Computed values

Y₃NiAl₃Ge₂ in P6̄2m, (101̄0) facet, thickness t = 11.9 Å | HSE06 | theoretical electronic band gap: 0.00 eV